{"compound": "Si3N4", "space_group": "P63/m", "system": "β-Si3N4-type structure, in tension along [10-10], other stresses relaxed", "method": "r2SCAN meta-GGA", "distance between the Si-N neighbours that the load stretches most (at 21.9% tensile strain) [Å]": 2.129, "distance between the Si-N neighbours that the load stretches most (at 22.5% tensile strain) [Å]": 2.232}